PET-OMAD-S (machine-learned potential) predicts that the (100) surface of monoclinic Cu4Al3 (C2/m, no. 12) (4.2 Å thick layer) has a surface energy of 1.6 J/m².

rVV10 predicts that the (100) surface of orthorhombic ScNbSi2 (Pmn2_1, no. 31) (3.7 Å thick layer) (remark: doubtful: it includes the strain energy of another functional's geometry) has a surface energy of 1.8 J/m².

MACE-MPA-0 (machine-learned potential) predicts that the (010) surface of monoclinic Ta2Nb2CN3 (C2/m, no. 12) (6.0 Å thick layer) has a surface energy of 2.2 J/m².

DFT (LDA) gives the (0001) surface of hcp Mn (P63/mmc) (12.0 Å film) (remark: doubtful) a surface energy of 3.4 J/m².

DFT-PBEsol gives the (100) surface of orthorhombic TiMoSi2 (Pmn2_1, no. 31) (7.9 Å thick layer) (remark: doubtful: it includes the strain energy of another functional's geometry) a surface energy of 2.1 J/m².

LDA (VWN) gives the (0001) surface of hexagonal lanthanum oxide (6.0 Å thick layer) (remark: doubtful: it includes the strain energy of another functional's geometry) a surface energy of 1.0 J/m².

DFT-PBEsol gives the (10-10) surface of aluminum nitride (8.1 Å thick layer) a surface energy of 2.3 J/m².

SevenNet-l3i5 (machine-learned potential) predicts that the (100) surface of orthorhombic CoAuSi2 (Pmn2_1, no. 31) (5.3 Å thick layer) has a surface energy of 1.1 J/m².

DFT-PBEsol predicts that the (11-20) surface of rhombohedral Zr2CN (R-3m, no. 166) (4.9 Å thick layer) has a surface energy of 3.4 J/m².

EAM (force field) gives the (001) surface of Ru (Fm-3m) (5.6 Å film) a surface energy of 2.9 J/m².

DFT-PBE predicts that the (100) surface of orthorhombic HfVO4 (Cmmm, no. 65) (13.1 Å thick layer) (remark: doubtful: it includes the strain energy of another functional's geometry) has a surface energy of 0.4 J/m².

DFT-PBE gives the (110) surface of HfSiO4 (I41/amd) (9.3 Å film) (remark: doubtful: it includes the strain energy of another functional's geometry) a surface energy of 1.2 J/m².

DFT-PBE gives the (100) surface of monoclinic Mo2CoS4 (C2/m, no. 12) (11.3 Å thick layer) a surface energy of 2.3 J/m².

DFT-PBEsol gives the (11-20) surface of trigonal praseodymium oxyselenide (P-3m1, no. 164) (3.9 Å thick layer) a surface energy of 0.9 J/m².

DFT-PBE predicts that the (11-20) surface of delafossite PdCoO2 (R-3m, no. 166) (8.6 Å thick layer) has a surface energy of 1.5 J/m².

DFT-PBE predicts that the (11-20) surface of hexagonal titanium aluminide (P-6m2, no. 187) (10.1 Å thick layer) has a surface energy of 1.5 J/m².

In the lab, the (110) surface of GaP (F-43m) shows a surface energy of 1.9 J/m² (zinc-blende, (110) face). DFT-PBEsol gives the (110) surface of gallium phosphide (11.7 Å thick layer) a surface energy of 0.9 J/m².

PBE+D3(BJ) gives the (101) surface of tetragonal cupric oxide (P4_2/mmc, no. 131) (5.1 Å thick layer) (remark: doubtful: it includes the strain energy of another functional's geometry) a surface energy of 0.9 J/m².

revPBE gives the (10-10) surface of gallium nitride (8.4 Å thick layer) (remark: doubtful: it includes the strain energy of another functional's geometry) a surface energy of 1.5 J/m².

EAM (force field) gives the (010) surface of monoclinic Ti2CoCu (P2_1/m, no. 11) (7.5 Å thick layer) a surface energy of 1.8 J/m².

DFT-PBE predicts that the (100) surface of tetragonal TaNiAl2 (I-4m2, no. 119) (7.5 Å thick layer) (remark: doubtful: it includes the strain energy of another functional's geometry) has a surface energy of 1.9 J/m².

LAK predicts that the (010) surface of orthorhombic ordered Sn0.5Si0.5O2 (Cmmm, no. 65) (6.4 Å thick layer) (remark: doubtful: it includes the strain energy of another functional's geometry) has a surface energy of 1.3 J/m².

DFT-PBEsol predicts that the (110) surface of zinc blende aluminum phosphide (9.7 Å thick layer) (remark: doubtful: it includes the strain energy of another functional's geometry) has a surface energy of 1.0 J/m².

In experiments on ZrO2 (monoclinic, P21/c), the mean surface energy is 3.4 J/m² (surface enthalpy, anhydrous surface, averaged over facets, calorimetry on nanoparticles). DFT (r2SCAN) gives the (100) surface of monoclinic zirconia (P2_1/c, no. 14) (5.1 Å thick layer) a surface energy of 1.6 J/m².

Experimentally, VC (Fm-3m) has a mean surface energy of 1.35 J/m². DFT-PBEsol predicts that the (001) surface of rock-salt VC (Fm-3m) (4.1 Å film) has a surface energy of 1.7 J/m².

MACE-MPA-0 (machine-learned potential) predicts that the (110) surface of fluorite-type platinum dialuminide (6.3 Å thick layer) has a surface energy of 1.1 J/m².

DFT-PBEsol gives the (001) surface of monoclinic FeMoSi2 (P2_1, no. 4) (9.4 Å thick layer) a surface energy of 2.7 J/m².

DFT (LDA) gives the (100) surface of orthorhombic Y2AlSi2 (Immm, no. 71) (8.1 Å thick layer) (remark: doubtful: it includes the strain energy of another functional's geometry) a surface energy of 1.7 J/m².

EAM (force field) predicts that the (101) surface of fct CoPt (13.1 Å thick layer) has a surface energy of 2.4 J/m².

PET-OMat-S (machine-learned potential) gives the (100) surface of orthorhombic NiZnAs2Te2 (Pmn2_1, no. 31) (4.3 Å thick layer) a surface energy of 0.3 J/m².

rev-vdW-DF2 gives the (111) surface of L12 ZrIr3 (Pm-3m, no. 221) (13.8 Å thick layer) (remark: doubtful: it includes the strain energy of another functional's geometry) a surface energy of 2.7 J/m².

DFT-PBEsol gives the (11-20) surface of trigonal CoZnOS (P3m1, no. 156) (6.9 Å thick layer) a surface energy of 0.1 J/m².